* Bi2LaY (R-3m), neutral interstitial Li atom, 28-atom cell, μi = μi(pure element): GGA-PBEsol E_f -0.03 eV